## WS$_2$:Nb ([Nb] = 10^20.4 cm⁻³, growth temperature 1000 °C, anion share 0.85)
HSE06 defect energies with mass action results
remark: an upper limit
log10 of the compensating charge per cm³: 12